Calculated properties

[r²SCAN] Mn4Ni5Zn in P4/mmm, #123 (remark: metallic, and in good metals electrons carry most of the heat): bulk over shear modulus = 2.05, longitudinal sound speed = 5.71 km/s, transverse sound speed = 3.10 km/s, mean sound speed = 3.46 km/s, Debye temperature = 447 K, minimum lattice thermal conductivity = 1.2 W/(m K)
[r²SCAN] CuZr4Se4S4 in F-43m, #216 (remark: metallic, and in good metals electrons carry most of the heat): bulk over shear modulus = 1.95, longitudinal sound speed = 4.68 km/s, transverse sound speed = 2.58 km/s, mean sound speed = 2.88 km/s, Debye temperature = 303 K, minimum lattice thermal conductivity = 0.68 W/(m K)